Calculated properties

Task: estimate the HSE06 ΔSCF on r2SCAN+rVV10 geometries result for a Hf atom (in C12H14Hf; bonded to 10 C, and to 2 O of the surface) of the adsorbed product of the step O-H* + O-Hf(MeCp)2(OMe)* → (O)2Hf(MeCp)2* + MeOH (earlier: Hf(MeCp)2Me(OMe) binds at O-H and loses Me as CH4) on hydroxyl-covered monoclinic HfO2(-111) with OH densities of 2.3 nm⁻² (terminal) and 2.3 nm⁻² (bridging) (coverage 0.76 per nm²) (remark: not checked against measurements; the product may have lower forms; less sure for a transition metal in a compound).
Answer: core-level Hf 4f7/2 binding-energy shift (relative to Hf bonded to O and 11 C in gaseous Hf(MeCp)2Me(OMe)) 0.52 eV